DFT results

Within r2SCAN+D4+SOC, the (001) facet of CuIn2Sb2 [P2_1/c] (5.6 Å slab) is found to have a workfunction of 4.0 eV.

The (100) facet of Ag3Te [I4/mmm] (8.5 Å slab) was studied in r2SCAN, where its calculated band-gap energy equals 0.0 eV.

Within MACE-MPA-0 (machine-learned potential), the (10-10) facet of Cs3AuO [P6_3/mmc] (6.7 Å slab) is found to have a surface energy of 0.1 J m-2.

The (311) facet of CaF2 [Fm-3m] (8.2 Å slab) was studied in HSEsol, where its calculated min. direct gap equals 7.390 eV. As measured, bulk CaF2 (fluorite, Fm-3m) has a smallest direct gap of 11.7 eV (single crystal, Γ15-Γ1 interband transition, above exciton peak, reflection spectra).

The (100) facet of Ir8In [I4/mmm] (8.2 Å slab) was studied in LDA, where its calculated band-gap energy equals 0.0 eV.

A neutral Sb vacancy (site 1 of 2) in Al5AsSb4 [Imm2] (50-atom cell) was studied in r2SCAN, where its net spin magnetization integrated over the cell equals 1 μB and its largest local spin magnetic moment μ_spin equals 0.164 μB.

Within PBEsol, the (10-10) facet of Pd2Sn [P-62m] (19.2 Å slab) is found to have a workfunction of 4.7 eV.

Within HSE06, a cadmium substitutional on copper in wurtzite-stannite Cu2ZnGeS4 [Pmn2_1] (1/8 substitution) (remark: doubtful: it includes the strain energy of another functional's geometry) is found to have a substitutional energy of 1.3 eV.

Sn substituting for As (site 4 of 8) in In5Ga3As8 [Pm] (1 in 16) was studied in r2SCAN+D3(BJ)-ATM (remark: doubtful: the moment doesn't fit the electron count, so bands are partly filled on this k-mesh), where its net spin magnetization integrated over the cell equals 0.630 μB and its largest local spin magnetic moment μ_spin equals 0.129 μB.

MnReAu2Ga4 [C2/m] was studied in PBEsol, where its magnetic moment per atom equals 0.4 μB per atom.

A neutral native gallium interstitial in Y6GaBi2 [P-62m] (27-atom simulation cell) was studied in r2SCAN+D3(BJ)-ATM, where its electronic DOS in a window of about ±0.4 eV centered on the Fermi energy equals 0.973 states/eV per atom.

Within r2SCAN, the (0001) facet of Fe2Al [P-3m1] (10.2 Å slab) is found to have a surface energy of 2.8 J m-2.

Within PBEsol, a (110) film of Ti3WIr2 (about 9 Å thick ({110} on the underlying cubic axes)) is found to have a cell length a of 4.394 Å, a unit cell dimension b of 9.246 Å, a mean NN distance of 2.608 Å and a height difference Δz between the highest and lowest atoms of 6.743 Å.

Within AM05, a neutral phosphorus monovacancy in Li6PO5Br [F-43m] (52-atom simulation cell) is found to have a net spin magnetization integrated over the cell of 5.001 μB and a largest local spin magnetic moment μ_spin of 0.990 μB.

Within PBEsol, a zinc substitutional on lithium in Li3LaNb4O12 [Im-3] (1/6 substitution) is found to have an electronic DOS in a window of about ±0.4 eV centered on the Fermi energy of 0.238 states/eV per atom.

Within optB86b-vdW, a neutral selenium monovacancy (site 3 of 5) in a sheet of ordered Hf0.6Zr0.4Se2 (30-atom simulation cell) (remark: doubtful: the moment doesn't fit the electron count, so bands are partly filled on this k-mesh) is found to have a net spin magnetization integrated over the cell of 0.667 μB and a largest local spin magnetic moment μ_spin of 0.065 μB.

Within PBEsol, an indium substitutional on gold (site 1 of 2) in AuCuSn2 [P-1] (1/6 substitution) is found to have an electronic DOS in a window of about ±0.4 eV centered on the Fermi energy of 0.364 states/eV per atom.

Within WC, YScCS [R3m] is found to have an electronic DOS in a window of about ±0.2 eV centered on the Fermi energy of 0.066 states/eV per atom.

A neutral francium monovacancy in Fr2AgInCl6 [Fm-3m] (40-atom host supercell, chemical potentials taken from the elemental phases) was studied in LDA (remark: doubtful: it includes the strain energy of another functional's geometry), where its E_f equals 5.1 eV.

Within PBE0, an antimony substitutional on sulfur (site 4 of 5) in 15R-ZnS [R3m] (20% Sb doping) (remark: doubtful) is found to have a net spin magnetization integrated over the cell of 0.000 μB and a largest local spin magnetic moment μ_spin of 0.000 μB.

Within r2SCAN+rVV10, a silver substitutional on antimony (site 2 of 2) in GeSb2Te4 [R3m] (1/8 substitution) is found to have a substitutional energy of 0.4 eV.

The (0001) surface of Ca2Mg4Zn [R-3m] (22.2 Å film) was studied in PBEsol+D3(BJ), where its workfunction equals 3.8 eV.

A (10-10)-oriented slab of Ti6NiAs2 (~12 Å thick, indexed on the ordered crystal's axes, outermost Ti replaced by Zr) was studied in HSE06, where its calculated band-gap energy equals 0.0 eV.

A neutral Al-on-Pd antisite (4-fold site) in La2Pd3CuAl4 [P-4m2] (30-atom cell) was studied in r2SCAN, where its average outward movement of the atoms coordinating the defect site equals 0.079 Å and its largest atomic shift in the host crystal equals 0.194 Å.

A neutral native cesium interstitial in Cs2AsTe3 [P2_1/c] (24-atom host supercell, chemical potentials taken from the elemental phases) was studied in r2SCAN+D3(BJ), where its E_f equals -0.3 eV.

Y2Pd5SiGe [P4mm] was studied in MACE-MPA-0 (machine-learned potential), where its ΔEf equals -0.9 eV/atom.

Sr3Bi2 [P-3m1] was studied in PBEsol, where its cell length a equals 5.625 Å, its unit cell dimension c equals 7.159 Å, its crystallographic density Dx equals 5.764 g/cc, its mean NN distance equals 3.383 Å and its average distance between Sr and its 11 nearest neighbours equals 3.770 Å.

In2GaAl3Sb6 [P2] was studied in r2SCAN, where its cell length a equals 6.301 Å, its unit cell dimension b equals 6.292 Å and its unit cell dimension c equals 9.936 Å.

Within PBEsol, inverse Heusler Fe2CoAl is found to have a magnetic moment per atom of 1.2 μB per atom.

Within LDA, IrNi2Sb6 [P-31m] is found to have an electronic DOS in a window of about ±0.4 eV centered on the Fermi energy of 0.356 states/eV per atom.

FeSeO4 [Pmn2_1] was studied in r2SCAN (remark: not the ground state), where its ΔEf equals -0.9 eV/atom.

Within SOGGA, Si substituting for O in Mg2GeO4 [Fd-3m] (1 in 32) (remark: doubtful: it includes the strain energy of another functional's geometry) is found to have a substitutional energy of 9.6 eV.